At the SCAN level, ordered Sc0.25In0.25Al0.5N (space group P-4m2) shows a hole mass (harmonic mean over directions) of 1.006 m_e. According to DFT (r2SCAN), Cs1 Rb1 Se1 (space group F-43m) (remark: doubtful) has a hole mass (harmonic mean over directions) of 2.347 m_e. According to DFT (r2SCAN), Li1 Lu2 O6 Ta1 (space group P2_1/c) (remark: doubtful) has a hole mass (harmonic mean over directions) of 2.312 m_e. At the DFT (PBEsol) level, S2 Se1 Te3 Zn6 (space group P3m1) (remark: doubtful: the gap is so narrow that the bands may be inverted) shows a hole mass (harmonic mean over directions) of 0.215 m_e. According to r²SCAN+rVV10, Cl3 I3 In2 K1 Y1 (space group P1) (remark: doubtful) has a hole mass (harmonic mean over directions) of 0.989 m_e. According to DFT-LDA, Cs1 Li1 Se1 (space group P4/nmm) has a hole mass (harmonic mean over directions) of 0.892 m_e, a shear modulus (Hill average) of 14.62 GPa, a Young's modulus (Hill average) of 36.78 GPa, an elastic constant C11 of 46.43 GPa and an elastic constant C12 of 12.41 GPa. At the N12 level, KTl2TaSe4 (space group I-42m) shows a hole mass (harmonic mean over directions) of 0.586 m_e, a shear modulus (Hill average) of 7.18 GPa, a Young's modulus (Hill average) of 18.99 GPa, an elastic constant C11 of 46.31 GPa, an elastic constant C12 of 7.03 GPa and an elastic constant C13 of 7.54 GPa. According to DFT (r2SCAN), AgMn2GaTe4 (space group I-42m) has a hole mass (harmonic mean over directions) of 0.650 m_e and a largest spin moment on one atom of 4.440 μB.